Calculated properties

DFT (r2SCAN) run on Ba₂CeYO₆ (No. 14) finished: mean atomic volume = 17 Å³ per atom